Simulation summary

Calculations on AgBr6CuIr (space group R3) (+2.4% biaxial strain in (0001), no Poisson relaxation) with r2SCAN+D3(BJ) yield a mean nearest-neighbour distance of 2.552 Å, a min. Cu–1NN distance of 2.648 Å and a longest Cu bond length in the first coordination shell of 2.674 Å.